the transition state of the gas-phase abstraction ScCp2Cl + H → ScCp2 + HCl (doublet path) was studied in ωB97X-D3(BJ), where its Sc-Cl distance (breaking bond) equals 2.81 Å, its Sc-Cl Mayer bond order (breaking bond) equals 0.28, its H-Cl distance (forming bond) equals 1.29 Å and its H-Cl Mayer bond order (forming bond) equals 0.92. Within ωB97X-D3(BJ), the prereaction complex for gas-phase formation of Sc(CH$_{3}$CH$_{2}$O)Cl$_{2}$ and HCl from ScCl$_{3}$ and CH$_{3}$CH$_{2}$OH by protonolysis (singlet) is found to have a Sc-Cl distance (bond that the reaction breaks) of 2.30 Å, a Sc-Cl Mayer bond order (bond that the reaction breaks) of 1.01, a H-O distance (bond that the reaction breaks) of 0.97 Å, a H-O Mayer bond order (bond that the reaction breaks) of 0.94, a Sc-O distance (bond that the reaction forms) of 2.14 Å and a Sc-O Mayer bond order (bond that the reaction forms) of 0.35.